Q: What does PBEsol give for HgZn4S2Te3 in Cm?
A: The hole effective mass m_h* harmonically averaged over directions is 0.156 m₀.